First-principles data

Within r2SCAN+U, VP<sub>2</sub>O<sub>7</sub> (010) (Fdd2, #43) (O-terminated, with P beneath, from the bulk band edges) is found to have an EA of 5.61 eV.
Within r²SCAN, tetragonal silicon disulfide (110) (I-42d, #122) (S-terminated, with Si beneath, from the bulk band edges) is found to have an EA of 4.10 eV.
Ba<sub>2</sub>MgAs<sub>2</sub> (010) (Cmc2<sub>1</sub>, #36) (Ba-terminated, with As beneath, from the bulk band edges) was studied in HSE, where its EA equals 1.67 eV.
Within HSE, Sr<sub>3</sub>ZnPtO<sub>6</sub> (10-11) (R-3c, #167) (Sr-terminated, with O beneath, from the bulk band edges) is found to have an EA of 0.27 eV.
The (001) surface of AgVP2Se6 (P1) (ending in 3 Se over P, from the bulk band edges) was studied in r2SCAN+rVV10, where its EA equals 4.97 eV.
InSiSe<sub>3</sub> (10-12) (P-31m, #162) (Se-terminated, with Se, InSi, Se and Se beneath, from the bulk band edges) was studied in HSE, where its EA equals 4.67 eV.
Within HSE, ordered CuInSe<sub>1.5</sub>S<sub>0.5</sub> (001) (C2, #5) (Se-terminated, with In beneath, from the bulk band edges) is found to have an EA of 4.79 eV.
BaLa<sub>2</sub>ZnS<sub>5</sub> (101) (I4/mcm, #140) (terminated by a half layer of S, with S and La beneath, from the bulk band edges) was studied in HSE, where its EA equals 3.87 eV.
Within r²SCAN, half-Heusler lithium zinc nitride (311) (terminated by a half layer of Li, with N beneath, from the bulk band edges) is found to have an EA of 2.14 eV.
Within HSE, Hf<sub>3</sub>SiO<sub>8</sub> (100) (P-43m, #215) (terminated by 2 O, with HfSi beneath, from the bulk band edges) is found to have an EA of 2.76 eV.
Within HSE, CsCd<sub>4</sub>As<sub>3</sub> (102) (P4/mmm, #123) (Cd-terminated, with Cd and As beneath, from the bulk band edges) is found to have an EA of 3.24 eV.
Within HSE, Ba<sub>2</sub>La<sub>2</sub>Se<sub>5</sub> (201) (Cmce, #64) (La-terminated, with BaSe<sub>2</sub> beneath, from the bulk band edges) is found to have an EA of 2.33 eV.